When a thin (101̄0)-oriented layer of ScCoGe (ca. 11 Å thick, in the ordered crystal's own setting) is calculated with HSE06, the work function Φ is 3.5 eV.
When the (11-20) surface of LiInSe2 [R-3m] (11.7 Å film) is calculated with HISS, the conduction band minimum below the vacuum level is 3.9 eV.
When tetragonal Ti₅Se₄ [I4/m, #87] is calculated with LAK, the D(E) averaged from about 0.4 eV below to about 0.4 eV above EF is 0.732 states/eV per atom.
When PdIn [C2/m] is calculated with r2SCAN+rVV10, the D(E) averaged from about 0.4 eV below to about 0.4 eV above EF is 0.347 states/eV per atom.
When the (010) surface of Fe2Ir [Cmcm] (13.2 Å film) is calculated with HSE06 (remark: not the ground state), the D(E) averaged from about 0.2 eV below to about 0.2 eV above EF is 0.453 states/eV per atom, the spin polarization near the Fermi level is -38.52 % and the highest spin moment of any atom is 3.295 μB.
We ran WC on the (001) surface plane of tetragonal AuAl₈ [I4/mmm, #139] (slab thickness = 8.0 Å) and found that its work function Φ is 4.4 eV.
When the (110) surface plane of chalcopyrite ZnSiSb₂ (slab thickness = 10.7 Å) is calculated with HSE06, the calculated Eg is 0.7 eV.
When phosphorus at the selenium position (P(Se)) in hexagonal YTlSSe [P6₃mc, #186] (sublattice concentration 1/8) is calculated with r²SCAN, the substitutional energy is 2.7 eV.
We ran LDA on the (11-20) surface of BaSiF6 [R-3m] (14.4 Å film) (remark: doubtful: it includes the strain energy of another functional's geometry) and found that its E_surf is 0.5 J/m².
When the (101̄0) surface plane of hexagonal Os₂B₃ [P6₃/mmc, #194] (slab thickness = 10.1 Å) is calculated with r²SCAN, the work function Φ is 5.2 eV.
When neutral antisite platinum on the germanium sublattice (Pt(Ge)) (8-fold site) in monoclinic Pt₆Ge₃Si [C2/m, #12] (supercell of 30 atoms) is calculated with r²SCAN, the mean outward displacement of first-shell atoms from the defect site is 0.065 Å and the greatest distance moved by any host atom is 0.095 Å.
When a neutral Zn vacancy (site 1 of 4) in CdZnSeTe [P1] (32-atom cell, from the pure elements) is calculated with r²SCAN, the formation enthalpy is 2.6 eV.
When Li2PbGeSe4 [I-42m] is calculated with optPBE-vdW, the CBM effective mass is 0.36 m₀.
When tetragonal MoRh [P4/mmm, #123] is calculated with GGA-PBEsol, the average volume per atom is 14 A^3/atom.
We ran v2-sregTM on the (0001) surface plane of hexagonal TaRu₃ [P6₃/mmc, #194] (slab thickness = 4.3 Å) and found that its D(E) averaged from about 0.2 eV below to about 0.2 eV above EF is 1.208 states/eV per atom.
When the (11-20) surface of PtPd [P-6m2] (6.8 Å film) is calculated with HSE06 (remark: doubtful), the D(E) averaged from about 0.2 eV below to about 0.2 eV above EF is 1.015 states/eV per atom.
We ran HISS on the (101) surface plane of tetragonal PdSn₄ [P4/nbm, #125] (slab thickness = 8.5 Å) and found that its work function Φ is 4.3 eV.
We ran GGA-PBEsol on a neutral Pt-on-Sn antisite in La2Pt3Sn [P63/mmc] (36-atom cell, from the pure elements) and found that its formation enthalpy is 0.3 eV.
When ZnIn2GeO6 [R3] is calculated with GGA-PBEsol, the calculated maximum gap around the Fermi energy is 1.419 eV and the calculated energy gap between occupied and unoccupied states is 1.419 eV.
We ran MS-B86bl on a two-dimensional (2D) nanosheet of rhombohedral Hf₃TiTe₈ [R3̄m, #166] (3-layer stack) and found that its work function Φ is 4.8 eV.
We ran WC on monoclinic YSc₄AlN₆ [Cm, #8] and found that its calculated energy gap between occupied and unoccupied states is 0.159 eV.
We ran LDA on the (110) surface plane of tetragonal Hf₄FeSi [P4/mcc, #124] (slab thickness = 9.0 Å) and found that its D(E) averaged from about 0.2 eV below to about 0.2 eV above EF is 0.985 states/eV per atom.
We ran GGA-PBEsol on the (010) surface plane of orthorhombic GeSiCSn [Pmm2, #25] (slab thickness = 9.4 Å) and found that its D(E) averaged from about 0.2 eV below to about 0.2 eV above EF is 0.325 states/eV per atom.
When monoclinic Na₂Sb₂Se₃S [Pm, #6] is calculated with PET-OMat-S (machine-learned potential), the average volume per atom is 26 A^3/atom.